DFT results

| formula | case | theory | result |
|---|---|---|---|
| gaseous CCl4⁺ | doublet, in loosely held pieces, cation of: carbon tetrachloride | ωB97X-D3(BJ) | Hirshfeld charge on the C atom 0.14 e; least positive Hirshfeld charge on one Cl atom 0.05 e; most positive Hirshfeld charge on one Cl atom 0.27 e; Hirshfeld spin population on the C atom 0.00; lowest Hirshfeld spin population on one Cl atom 0.00; highest Hirshfeld spin population on one Cl atom 1 |
| gaseous C(OH)2 | name: dihydroxocarbon | ωB97X-D3(BJ) | Hirshfeld charge on the C atom -0.07 e; Hirshfeld charge on each hydroxo ligand 0.03 e |